Calculated properties

[DFT (r2SCAN)] CaSrSSe (R3m, no. 160), neutral sulfur antisite on the selenium site, 28-atom cell: average displacement of first-nearest-neighbor atoms away from the defect site = -0.050 angstrom, maximum displacement of a host atom from its unrelaxed position = 0.056 angstrom
[r2SCAN+D3(BJ)] ZrHf4S2Se8 (P3m1, no. 156), neutral missing selenium atom (site 5 of 8), 45-atom cell: average displacement of first-nearest-neighbor atoms away from the defect site = 0.306 angstrom, maximum displacement of a host atom from its unrelaxed position = 0.330 angstrom
[r2SCAN+D3(BJ)] HfTi4Te10 (P-3m1), neutral Ti-on-Te antisite (site 4 of 5), 45-atom cell: average displacement of first-nearest-neighbor atoms away from the defect site = 0.041 angstrom, maximum displacement of a host atom from its unrelaxed position = 0.156 angstrom
[r2SCAN+rVV10] ZrMoSeTe3 (P3m1), neutral Mo vacancy, 24-atom cell: average displacement of first-nearest-neighbor atoms away from the defect site = 0.007 angstrom, maximum displacement of a host atom from its unrelaxed position = 0.132 angstrom
[DFT (r2SCAN)] Ru3NbSi2 (P4/mmm, no. 123), neutral missing ruthenium atom (14-fold site), 24-atom cell: average displacement of first-nearest-neighbor atoms away from the defect site = -0.006 angstrom, maximum displacement of a host atom from its unrelaxed position = 0.152 angstrom
[DFT (r2SCAN)] Ga4Rh2Mn (P4/mmm, no. 123), neutral rhodium antisite on the gallium site, 28-atom cell: average displacement of first-nearest-neighbor atoms away from the defect site = 0.015 angstrom, maximum displacement of a host atom from its unrelaxed position = 0.145 angstrom
[DFT (r2SCAN)] Sn4AgPt3La2 (P-4m2, no. 115), neutral missing platinum atom (5-fold site), 30-atom cell: average displacement of first-nearest-neighbor atoms away from the defect site = -0.185 angstrom, maximum displacement of a host atom from its unrelaxed position = 0.451 angstrom
[DFT (r2SCAN)] theta-aluminum oxide, neutral missing aluminum atom (4-fold site), 30-atom cell: average displacement of first-nearest-neighbor atoms away from the defect site = 0.093 angstrom, maximum displacement of a host atom from its unrelaxed position = 0.152 angstrom
[r2SCAN+D3(BJ)] TaZrSeTe3 (P3m1, no. 156), neutral tantalum antisite on the zirconium site, 24-atom cell: average displacement of first-nearest-neighbor atoms away from the defect site = -0.066 angstrom, maximum displacement of a host atom from its unrelaxed position = 0.093 angstrom
[HSE06+D3] Al2S2ClBr (Cm, no. 8), neutral missing bromine atom, 36-atom cell: average displacement of first-nearest-neighbor atoms away from the defect site = -0.081 angstrom, maximum displacement of a host atom from its unrelaxed position = 0.175 angstrom
[DFT (r2SCAN)] Sc3MgO (Pm-3m, no. 221), neutral missing scandium atom, 40-atom cell: average displacement of first-nearest-neighbor atoms away from the defect site = 0.130 angstrom, maximum displacement of a host atom from its unrelaxed position = 0.130 angstrom
[DFT (r2SCAN)] La2Ir4CuGa3 (P-4m2), neutral La-on-Ga antisite (4-fold site), 30-atom cell: average displacement of first-nearest-neighbor atoms away from the defect site = 0.191 angstrom, maximum displacement of a host atom from its unrelaxed position = 0.200 angstrom
[r2SCAN+rVV10] CdPbSe2 (R3m, no. 160), neutral missing cadmium atom, 28-atom cell: average displacement of first-nearest-neighbor atoms away from the defect site = 0.042 angstrom, maximum displacement of a host atom from its unrelaxed position = 1.133 angstrom
[DFT (r2SCAN)] Ti2TaC2Si (P-3m1, no. 164), neutral silicon antisite on the carbon site (next to 3 Ta and 3 Ti), 48-atom cell: average displacement of first-nearest-neighbor atoms away from the defect site = 0.154 angstrom, maximum displacement of a host atom from its unrelaxed position = 0.172 angstrom
[DFT (r2SCAN)] Cr3Ta13 (Amm2, no. 38), neutral missing tantalum atom (site 3 of 7), 32-atom cell: average displacement of first-nearest-neighbor atoms away from the defect site = -0.035 angstrom, maximum displacement of a host atom from its unrelaxed position = 0.189 angstrom
[DFT (r2SCAN)] AlGa3Zn2O8 (R-3m, no. 166), neutral missing zinc atom, 28-atom cell: average displacement of first-nearest-neighbor atoms away from the defect site = 0.095 angstrom, maximum displacement of a host atom from its unrelaxed position = 0.117 angstrom
[DFT (r2SCAN)] Hf2InSc3N6 (Pm, no. 6), neutral scandium antisite on the hafnium site (site 1 of 2), 24-atom cell: average displacement of first-nearest-neighbor atoms away from the defect site = 0.018 angstrom, maximum displacement of a host atom from its unrelaxed position = 0.025 angstrom
[DFT (PBEsol)] Cr2ZrHf2N5 (R-3m, no. 166), neutral missing chromium atom, 40-atom cell (remark: doubtful): average displacement of first-nearest-neighbor atoms away from the defect site = 0.103 angstrom, maximum displacement of a host atom from its unrelaxed position = 0.299 angstrom
[DFT (r2SCAN)] Sn2Al3CoZr3 (P31m, no. 157), neutral cobalt antisite on the tin site, 27-atom cell: average displacement of first-nearest-neighbor atoms away from the defect site = -0.191 angstrom, maximum displacement of a host atom from its unrelaxed position = 0.219 angstrom
[DFT (PBEsol)] Al2Ni2PtCoMn2 (P-4m2, no. 115), neutral missing cobalt atom, 32-atom cell: average displacement of first-nearest-neighbor atoms away from the defect site = -0.021 angstrom, maximum displacement of a host atom from its unrelaxed position = 0.080 angstrom
[DFT (r2SCAN)] CuAg7 (Cmmm, no. 65), neutral missing silver atom (next to 12 Ag), 32-atom cell: average displacement of first-nearest-neighbor atoms away from the defect site = -0.040 angstrom, maximum displacement of a host atom from its unrelaxed position = 0.066 angstrom
[DFT (r2SCAN)] Ir4ZrMg3 (P4/mmm, no. 123), neutral missing magnesium atom (site 1 of 3), 32-atom cell: average displacement of first-nearest-neighbor atoms away from the defect site = -0.070 angstrom, maximum displacement of a host atom from its unrelaxed position = 0.070 angstrom
[DFT (r2SCAN)] Zn7PtSr2 (P-4m2, no. 115), neutral missing zinc atom (site 5 of 5), 30-atom cell: average displacement of first-nearest-neighbor atoms away from the defect site = -0.134 angstrom, maximum displacement of a host atom from its unrelaxed position = 0.546 angstrom
[hybrid DFT (HSE06)] NaLiY2F8 (Cmcm), neutral F vacancy (next to 1 Li, 1 Na and 2 Y), 24-atom cell: average displacement of first-nearest-neighbor atoms away from the defect site = 0.070 angstrom, maximum displacement of a host atom from its unrelaxed position = 0.306 angstrom
[DFT (r2SCAN)] FeMo4Ta5 (P4/mmm, no. 123), neutral missing tantalum atom (site 1 of 3), 40-atom cell: average displacement of first-nearest-neighbor atoms away from the defect site = -0.040 angstrom, maximum displacement of a host atom from its unrelaxed position = 0.043 angstrom
[DFT (r2SCAN)] Al2In2ScN5 (Cm, no. 8), neutral scandium antisite on the aluminum site (site 2 of 2), 30-atom cell: average displacement of first-nearest-neighbor atoms away from the defect site = 0.091 angstrom, maximum displacement of a host atom from its unrelaxed position = 0.127 angstrom
[DFT (r2SCAN)] Sr5Si2Bi (I4/mcm, no. 140), neutral missing bismuth atom, 32-atom cell: average displacement of first-nearest-neighbor atoms away from the defect site = 0.026 angstrom, maximum displacement of a host atom from its unrelaxed position = 0.173 angstrom
[DFT (r2SCAN)] ordered Hf0.5Ti0.5Zn (Fm-3m, no. 225), neutral missing zinc atom, 32-atom cell: average displacement of first-nearest-neighbor atoms away from the defect site = -0.105 angstrom, maximum displacement of a host atom from its unrelaxed position = 0.195 angstrom
[DFT (r2SCAN)] La3Ag2Al7 (R-3m), neutral Al vacancy (6-fold site), 48-atom cell: average displacement of first-nearest-neighbor atoms away from the defect site = 0.022 angstrom, maximum displacement of a host atom from its unrelaxed position = 0.096 angstrom
[DFT (r2SCAN)] Sc4SiSe3 (I4/mmm, no. 139), neutral silicon antisite on the selenium site (site 2 of 2), 32-atom cell: average displacement of first-nearest-neighbor atoms away from the defect site = -0.080 angstrom, maximum displacement of a host atom from its unrelaxed position = 0.100 angstrom
[rVV10] VMoSe4 (Pmma, no. 51), neutral missing molybdenum atom, 24-atom cell: average displacement of first-nearest-neighbor atoms away from the defect site = 0.051 angstrom, maximum displacement of a host atom from its unrelaxed position = 0.509 angstrom
[DFT (r2SCAN)] La2Mg2Sb2N (I4/mmm, no. 139), neutral missing nitrogen atom, 35-atom cell: average displacement of first-nearest-neighbor atoms away from the defect site = 0.108 angstrom, maximum displacement of a host atom from its unrelaxed position = 0.135 angstrom